formula  space group  method  remark  mixing energy relative to AgBC₄N₄ and AgBC₄P₄ in the P-43m structure [meV/atom]
AgBC₄P₂N₂  Cmm2, orthorhombic  PBEsol+D3(BJ)  doubtful: it includes the strain energy of another functional's geometry  -35.35